With PBEsol, we obtain for a 2-atom Sb cluster on bare θ-TaN(0001), ending in Ta (lowest form found, unreacted with the surface) (remark: the same calculation in r2SCAN+rVV10 missed its lab check) an average adatom–adatom binding energy per atom of the cluster, isolated-adatom reference (positive = attractive) of -0.19 eV, a dissociation energy for loss of one atom as an isolated adatom of -0.38 eV and a cohesive energy per atom of the adsorbed cluster, including its bonding to the surface, vs. free atoms (positive = bound) of 5.11 eV. With RPBE, we obtain for a 4-atom cobalt nucleus on the clean RuAl(110) surface (most stable structure located, not reacted with the substrate) (remark: the same calculation in r2SCAN+rVV10 missed its lab check; a larger cell may hold a lower, longer shape) an average adatom–adatom binding energy per atom of the cluster, isolated-adatom reference (positive = attractive) of 0.28 eV, a dissociation energy for loss of one atom as an isolated adatom of 0.67 eV, an E_form per atom (vs. bulk metal) of 0.63 eV, a cohesive energy per atom of the adsorbed cluster, including its bonding to the surface, vs. free atoms (positive = bound) of 3.72 eV and an energy required to break up into separate 2- and 2-atom clusters on the surface of 0.98 eV. Calculations on Pt3 cluster on H-terminated Si(111) (one H per top Si atom) (putative ground state, reactive adsorption included) with PBEsol (remark: the same calculation in r2SCAN+rVV10 missed its lab check; it reacts with the surface, and a lower structure may well be missing) yield an average adatom–adatom binding energy per atom of the cluster, isolated-adatom reference (positive = attractive) of 0.41 eV and an E_form per atom (vs. bulk metal) of 0.49 eV. With rev-vdW-DF2, we obtain for an adsorbed iridium cluster of 4 atoms on clean monoclinic WO3(001) (most stable structure located, not reacted with the substrate) (remark: the same calculation in r2SCAN+rVV10 missed its lab check; an atom lies within the surface) an average adatom–adatom binding energy per atom of the cluster, isolated-adatom reference (positive = attractive) of 1.22 eV and a dissociation energy for loss of one atom as an isolated adatom of 2.73 eV. Calculations on a cluster of 2 platinum atoms on an octahedrally coordinated (1T) PtSe2 monolayer (most stable structure located, not reacted with the substrate) with HSE06+D3(BJ)//r2SCAN+rVV10 (remark: the same calculation in r2SCAN+rVV10 missed its lab check; rests on an intact structure that is metastable against reacting with the surface) yield an average adatom–adatom binding energy per atom of the cluster, isolated-adatom reference (positive = attractive) of 0.35 eV, a dissociation energy for loss of one atom as an isolated adatom of 0.70 eV and a cohesive energy per atom of the adsorbed cluster, including its bonding to the surface, vs. free atoms (positive = bound) of 3.27 eV. With r2SCAN+rVV10, we obtain for Re6 cluster on Ir(111) (most stable structure located, not reacted with the substrate) (remark: this method missed its lab check) an average adatom–adatom binding energy per atom of the cluster, isolated-adatom reference (positive = attractive) of 1.10 eV, a dissociation energy for loss of one atom as an isolated adatom of 1.56 eV, an E_form per atom (vs. bulk metal) of 1.31 eV, a cohesive energy per atom of the adsorbed cluster, including its bonding to the surface, vs. free atoms (positive = bound) of 6.65 eV, an energy required to break up into separate 4- and 2-atom clusters on the surface of 2.45 eV and an energy required to break up into separate 3- and 3-atom clusters on the surface of 1.94 eV. Calculations on Pt6 cluster on Rh(111) (most stable structure located, not reacted with the substrate) with PBEsol (remark: the same calculation in r2SCAN+rVV10 missed its lab check; a larger cell may hold a lower, longer shape) yield an average adatom–adatom binding energy per atom of the cluster, isolated-adatom reference (positive = attractive) of 0.73 eV, a dissociation energy for loss of one atom as an isolated adatom of 1.30 eV, an E_form per atom (vs. bulk metal) of 0.46 eV, an energy required to break up into separate 4- and 2-atom clusters on the surface of 1.94 eV and an energy required to break up into separate 3- and 3-atom clusters on the surface of 1.59 eV. Calculations on a 2-atom Sn cluster on monolayer h-BN (lowest form found, unreacted with the surface) with r2SCAN+rVV10 (remark: this method missed its lab check) yield an average adatom–adatom binding energy per atom of the cluster, isolated-adatom reference (positive = attractive) of 0.92 eV, a dissociation energy for loss of one atom as an isolated adatom of 1.84 eV and a cohesive energy per atom of the adsorbed cluster, including its bonding to the surface, vs. free atoms (positive = bound) of 1.47 eV. With PBEsol, we obtain for a 3-atom tin nucleus on the clean TaC(100) surface (most stable structure located, not reacted with the substrate) (remark: the same calculation in r2SCAN+rVV10 missed its lab check) an average adatom–adatom binding energy per atom of the cluster, isolated-adatom reference (positive = attractive) of 0.08 eV and a dissociation energy for loss of one atom as an isolated adatom of 0.08 eV. With r2SCAN+rVV10, we obtain for a 6-atom cobalt nucleus on the clean IrO2(110) surface (most stable structure located, not reacted with the substrate) (remark: this method missed its lab check; may include a change of the surface itself; the thin slab distorts) an average adatom–adatom binding energy per atom of the cluster, isolated-adatom reference (positive = attractive) of 0.41 eV, a dissociation energy for loss of one atom as an isolated adatom of 0.27 eV, a cohesive energy per atom of the adsorbed cluster, including its bonding to the surface, vs. free atoms (positive = bound) of 4.44 eV and an energy required to break up into separate 4- and 2-atom clusters on the surface of -0.01 eV. With rev-vdW-DF2, we obtain for a 3-atom Al cluster on the hydroxylated m-HfO2 (-111) surface, with terminal and bridging OH coverages of 2.3 and 2.3 nm⁻² (most stable structure located, not reacted with the substrate) (remark: the same calculation in r2SCAN+rVV10 missed its lab check; rests on an intact structure that is metastable against reacting with the surface) an average adatom–adatom binding energy per atom of the cluster, isolated-adatom reference (positive = attractive) of 0.17 eV, a dissociation energy for loss of one atom as an isolated adatom of 0.55 eV, an E_form per atom (vs. bulk metal) of 1.04 eV and a cohesive energy per atom of the adsorbed cluster, including its bonding to the surface, vs. free atoms (positive = bound) of 2.31 eV. With rev-vdW-DF2, we obtain for Bi_4 cluster on monolayer MoTe2 (most stable structure located, not reacted with the substrate) (remark: the same calculation in r2SCAN+rVV10 missed its lab check) an average adatom–adatom binding energy per atom of the cluster, isolated-adatom reference (positive = attractive) of 1.94 eV, a dissociation energy for loss of one atom as an isolated adatom of 3.11 eV, a cohesive energy per atom of the adsorbed cluster, including its bonding to the surface, vs. free atoms (positive = bound) of 2.40 eV and an energy required to break up into separate 2- and 2-atom clusters on the surface of 2.81 eV. Calculations on a 6-atom bismuth nucleus on the clean MgO(100) surface (most stable structure located, not reacted with the substrate) with r2SCAN+rVV10 (remark: this method missed its lab check) yield an average adatom–adatom binding energy per atom of the cluster, isolated-adatom reference (positive = attractive) of 1.71 eV, a dissociation energy for loss of one atom as an isolated adatom of 2.12 eV, a cohesive energy per atom of the adsorbed cluster, including its bonding to the surface, vs. free atoms (positive = bound) of 2.12 eV, an energy required to break up into separate 4- and 2-atom clusters on the surface of 1.15 eV and an energy required to break up into separate 3- and 3-atom clusters on the surface of 1.74 eV. Calculations on Pd_5 on W(110)-(2×1)-O (0.5 ML, threefold hollow sites) (most stable structure located, not reacted with the substrate) with r2SCAN+rVV10 (remark: this method missed its lab check; a larger cell may hold a lower, longer shape; rests on an intact structure that is metastable against reacting with the surface; the flat form isn't level) yield an average adatom–adatom binding energy per atom of the cluster, isolated-adatom reference (positive = attractive) of -0.27 eV, a dissociation energy for loss of one atom as an isolated adatom of -0.27 eV, a cohesive energy per atom of the adsorbed cluster, including its bonding to the surface, vs. free atoms (positive = bound) of 3.95 eV and an energy required to break up into separate 3- and 2-atom clusters on the surface of -1.89 eV. With r2SCAN+rVV10, we obtain for a 3-atom tin nucleus on the clean GaAs(110) surface (most stable structure located, not reacted with the substrate) (remark: this method missed its lab check; the flat form isn't level) an average adatom–adatom binding energy per atom of the cluster, isolated-adatom reference (positive = attractive) of 0.29 eV, a dissociation energy for loss of one atom as an isolated adatom of 0.45 eV and a cohesive energy per atom of the adsorbed cluster, including its bonding to the surface, vs. free atoms (positive = bound) of 2.95 eV. With PBEsol, we obtain for Nb3 cluster on Ti(0001) (most stable structure located, not reacted with the substrate) (remark: the same calculation in r2SCAN+rVV10 missed its lab check; the program warned about an electronic state; the slab's magnetism may be an artefact) an average adatom–adatom binding energy per atom of the cluster, isolated-adatom reference (positive = attractive) of 0.82 eV, an E_form per atom (vs. bulk metal) of 0.77 eV and a cohesive energy per atom of the adsorbed cluster, including its bonding to the surface, vs. free atoms (positive = bound) of 6.93 eV. With r2SCAN+rVV10, we obtain for a cluster of 3 Nb atoms on graphene (most stable structure located, not reacted with the substrate) (remark: this method missed its lab check) an average adatom–adatom binding energy per atom of the cluster, isolated-adatom reference (positive = attractive) of 2.18 eV, a dissociation energy for loss of one atom as an isolated adatom of 4.07 eV, an E_form per atom (vs. bulk metal) of 3.28 eV and a cohesive energy per atom of the adsorbed cluster, including its bonding to the surface, vs. free atoms (positive = bound) of 3.48 eV. With r2SCAN+rVV10, we obtain for an adsorbed 3-atom Ir cluster on the bare NiSi(010) surface, indexed in Pnma with the shortest axis as b (putative ground state, reactive adsorption included) (remark: this method missed its lab check; may include a change of the surface itself; it reacts with the surface, and a lower structure may well be missing; the thin slab distorts; the surface is metastable, as it has a lower form) an average adatom–adatom binding energy per atom of the cluster, isolated-adatom reference (positive = attractive) of -0.18 eV. With PBEsol, we obtain for supported Bi_4 cluster on bare β-phase Mo2N(001) (most stable structure located, not reacted with the substrate) (remark: the same calculation in r2SCAN+rVV10 missed its lab check) an average adatom–adatom binding energy per atom of the cluster, isolated-adatom reference (positive = attractive) of -0.40 eV, a dissociation energy for loss of one atom as an isolated adatom of -0.24 eV, a cohesive energy per atom of the adsorbed cluster, including its bonding to the surface, vs. free atoms (positive = bound) of 4.08 eV and an energy required to break up into separate 2- and 2-atom clusters on the surface of 1.12 eV. With PBEsol, we obtain for a 2-atom Ta cluster on monolayer MoSe2 (lowest form found, unreacted with the surface) (remark: the same calculation in r2SCAN+rVV10 missed its lab check; rests on an intact structure that is metastable against reacting with the surface; the flat form isn't level) an average adatom–adatom binding energy per atom of the cluster, isolated-adatom reference (positive = attractive) of 1.30 eV, a dissociation energy for loss of one atom as an isolated adatom of 2.61 eV, an E_form per atom (vs. bulk metal) of 4.79 eV and a cohesive energy per atom of the adsorbed cluster, including its bonding to the surface, vs. free atoms (positive = bound) of 4.15 eV. Calculations on W_6 cluster on the bare (0001) surface of hexagonal La2O3 (most stable structure located, not reacted with the substrate) with PBEsol (remark: the same calculation in r2SCAN+rVV10 missed its lab check; rests on an intact structure that is metastable against reacting with the surface) yield an average adatom–adatom binding energy per atom of the cluster, isolated-adatom reference (positive = attractive) of 3.08 eV, a dissociation energy for loss of one atom as an isolated adatom of 4.16 eV, an E_form per atom (vs. bulk metal) of 2.88 eV, a cohesive energy per atom of the adsorbed cluster, including its bonding to the surface, vs. free atoms (positive = bound) of 6.26 eV and an energy required to break up into separate 3- and 3-atom clusters on the surface of 5.19 eV. Calculations on Mn4 cluster on Ag(111) (most stable structure located, not reacted with the substrate) with PBEsol (remark: the same calculation in r2SCAN+rVV10 missed its lab check) yield an average adatom–adatom binding energy per atom of the cluster, isolated-adatom reference (positive = attractive) of 0.48 eV, a dissociation energy for loss of one atom as an isolated adatom of 0.80 eV, a cohesive energy per atom of the adsorbed cluster, including its bonding to the surface, vs. free atoms (positive = bound) of 2.79 eV and an energy required to break up into separate 2- and 2-atom clusters on the surface of 1.48 eV. Calculations on Sb5 cluster on Al(111) (most stable structure located, not reacted with the substrate) with RPBE (remark: the same calculation in r2SCAN+rVV10 missed its lab check) yield an average adatom–adatom binding energy per atom of the cluster, isolated-adatom reference (positive = attractive) of -0.24 eV, a dissociation energy for loss of one atom as an isolated adatom of -0.31 eV, a cohesive energy per atom of the adsorbed cluster, including its bonding to the surface, vs. free atoms (positive = bound) of 2.60 eV and an energy required to break up into separate 3- and 2-atom clusters on the surface of -0.33 eV. Calculations on a 6-atom palladium nucleus on the clean RuO2(110) surface (most stable structure located, not reacted with the substrate) with RPBE (remark: the same calculation in r2SCAN+rVV10 missed its lab check; the slab's magnetism may be an artefact) yield an average adatom–adatom binding energy per atom of the cluster, isolated-adatom reference (positive = attractive) of 0.63 eV, a dissociation energy for loss of one atom as an isolated adatom of 0.45 eV, a cohesive energy per atom of the adsorbed cluster, including its bonding to the surface, vs. free atoms (positive = bound) of 2.25 eV, an energy required to break up into separate 4- and 2-atom clusters on the surface of 1.29 eV and an energy required to break up into separate 3- and 3-atom clusters on the surface of 1.74 eV. With r2SCAN+rVV10, we obtain for Fe3 cluster on Cu(111) (most stable structure located, not reacted with the substrate) (remark: this method missed its lab check) an average adatom–adatom binding energy per atom of the cluster, isolated-adatom reference (positive = attractive) of 0.50 eV, a dissociation energy for loss of one atom as an isolated adatom of 1.16 eV, an E_form per atom (vs. bulk metal) of 1.37 eV and a cohesive energy per atom of the adsorbed cluster, including its bonding to the surface, vs. free atoms (positive = bound) of 3.52 eV. Calculations on Sn_5/SiO2(101) (α-cristobalite, 2.4 OSiMe3 nm⁻², 2.4 OH nm⁻²) (most stable structure located, not reacted with the substrate) with PBEsol (remark: the same calculation in r2SCAN+rVV10 missed its lab check; an atom lies within the surface; may include a change of the surface itself; includes the cost of raising sunken adatoms to the surface; a cluster changed between flat and heaped in this method; the flat form isn't level) yield an average adatom–adatom binding energy per atom of the cluster, isolated-adatom reference (positive = attractive) of 2.19 eV and a dissociation energy for loss of one atom as an isolated adatom of 2.96 eV. With RPBE, we obtain for a 4-atom indium nucleus on the clean TiC(100) surface (most stable structure located, not reacted with the substrate) (remark: the same calculation in r2SCAN+rVV10 missed its lab check) an average adatom–adatom binding energy per atom of the cluster, isolated-adatom reference (positive = attractive) of 0.22 eV, a dissociation energy for loss of one atom as an isolated adatom of 0.48 eV, a cohesive energy per atom of the adsorbed cluster, including its bonding to the surface, vs. free atoms (positive = bound) of 1.85 eV and an energy required to break up into separate 2- and 2-atom clusters on the surface of 0.91 eV. Calculations on a 3-atom Ni cluster on Mo(110), with half a layer of O in threefold hollows (2×1) (lowest form found, including any reaction with the surface) with r2SCAN+rVV10 (remark: this method missed its lab check; it reacts with the surface, and a lower structure may well be missing) yield an average adatom–adatom binding energy per atom of the cluster, isolated-adatom reference (positive = attractive) of 0.42 eV, an E_form per atom (vs. bulk metal) of 0.82 eV and a cohesive energy per atom of the adsorbed cluster, including its bonding to the surface, vs. free atoms (positive = bound) of 4.03 eV. Calculations on Au_5 on TiN(111):F, with F in all sites of the next N layer (most stable structure located, not reacted with the substrate) with PBEsol (remark: the same calculation in r2SCAN+rVV10 missed its lab check; the intact adatom is only metastable; a larger cell may hold a lower, longer shape; an idealized termination) yield an average adatom–adatom binding energy per atom of the cluster, isolated-adatom reference (positive = attractive) of 1.67 eV. With r2SCAN+rVV10, we obtain for Ru_2 on bare Ge(100)-p(2×2) with tilted (buckled) dimers (putative ground state, reactive adsorption included) (remark: this method missed its lab check; an atom lies within the surface; the lowest form lies wholly beneath the top layer; it reacts with the surface, and a lower structure may well be missing) an average adatom–adatom binding energy per atom of the cluster, isolated-adatom reference (positive = attractive) of -0.69 eV, an E_form per atom (vs. bulk metal) of 1.01 eV and a cohesive energy per atom of the adsorbed cluster, including its bonding to the surface, vs. free atoms (positive = bound) of 5.66 eV. Calculations on Ti_5 cluster on monolayer MoS2 (most stable structure located, not reacted with the substrate) with PBEsol (remark: the same calculation in r2SCAN+rVV10 missed its lab check; the intact adatom is only metastable; rests on an intact structure that is metastable against reacting with the surface) yield an average adatom–adatom binding energy per atom of the cluster, isolated-adatom reference (positive = attractive) of 1.36 eV and a dissociation energy for loss of one atom as an isolated adatom of 1.85 eV. With PBEsol, we obtain for the Mn_3 cluster on the clean wurtzite ZnO(10-10) surface (most stable structure located, not reacted with the substrate) (remark: the same calculation in r2SCAN+rVV10 missed its lab check; the intact adatom is only metastable; rests on an intact structure that is metastable against reacting with the surface) an average adatom–adatom binding energy per atom of the cluster, isolated-adatom reference (positive = attractive) of 0.10 eV and a dissociation energy for loss of one atom as an isolated adatom of -0.29 eV.